Computed values

DFT (PBEsol) predicts that a 2D sheet of Zn$_{2}$PBr (uniaxial Δa/a$_{0}$ = +0.75%, with a the shortest lattice vector) has an E$_{strain}$ of 0.267 meV atom⁻¹ and a uniaxial membrane stress (negative in compression) of 0.405 N/m.